Calculated properties

| compound | symmetry | theory | density of states within about 0.2 eV of the Fermi energy [states/eV per atom] | Hill-averaged shear modulus G_H [GPa] | E_VRH [GPa] | c11 [GPa] | c12 [GPa] | c13 [GPa] |
|---|---|---|---|---|---|---|---|---|
| Hf5MoNi4 intermetallic | P4/mmm | DFT (r2SCAN) | 0.872 | 48.43 | 131.9 | 228.8 | 129.9 | 123.4 |